compound, case, method, remark, a_iso(²⁷Al) [MHz], ²⁷Al anisotropic hyperfine constant b (A∥ = a + 2b) [MHz]
α-Al2O3, "H-Mg pair (H_i–Mg_Al), charge +1, spin 1/2, about C1 symmetry, nucleus: Al with 6 O at 1.84 to 2.05 Å, 1.99 Å from the atom with the most spin", r2SCAN on HSE06 geometries, this charge is never the stable one; the isotropic part lacks core polarization, -12.2, 0.71